First-principles data

HSE gives monoclinic Li₅BiO₅ [C2/m, #12] a calculated minimum direct energy gap of 3.74 eV and a mass density of 4.69 g/cm³.
r²SCAN gives orthorhombic TaNbB₄ [Pmmm, #47] (wavelength: 1550, thickness: 10) a spectral reflectance at 1550 nm of 94 %, a localized surface plasmon resonance quality factor −ε_1/ε_2 at 1550 nm of 2.72, a perceptual lightness L* of 87, an a* of -2, a CIE 1976 colour parameter b* of 3 and a C* (CIE L*C*h) of 3.
r²SCAN predicts that hexagonal CdHSeF [P6cc, #184] has a net magnetization of 0.00 Bohr magnetons per atom.
r2SCAN, of the electrons alone, at long wavelengths gives CdI2-type PtO₂ a Δn of 1.227 and a n of 2.821.
r2SCAN, initial state alone predicts that trigonal RbLiCd₂Bi₂ [P3̄m1, #164] (element: Bi) has a mean initial-state E_B(Bi 4f7/2) of 156.50 eV and a span of 4f7/2 core-level energies over all bismuth sites without final-state effects of 0.00 eV.
HSE gives monoclinic Rb₂GeS₃ [C2/m, #12] a calculated minimum direct energy gap of 3.27 eV.
r²SCAN predicts that monoclinic SnGeO₄ [P2/c, #13] has an E_f of -1.81 eV atom⁻¹.
r2SCAN, averaged at 300 K gives Sr2ZnWO6 [I4/m] a mean hole effective mass m_h* of 1.07 m₀.